| formula | space group | method | states at the Fermi level per eV per atom of its element (Hf 5d) | states at the Fermi level per eV per atom of its element (Co 3d) | states at the Fermi level per eV per atom of its element (Pd 4d) |
|---|---|---|---|---|---|
| tetragonal PdCo2Hf3 | P4/mmm | r²SCAN | 0.76 | 0.24 | 0.27 |